crystal & symmetry & method & result \\
\hline
cubic GaMn2Ta & Fm-3m & AM05 & total magnetic moment per atom 0.49 μ_B/atom \\
tetragonal Ta2AlLaO8 & I-4 & TPSS & direction-averaged hole mass m_h (harmonic mean) 1.580 m₀ \\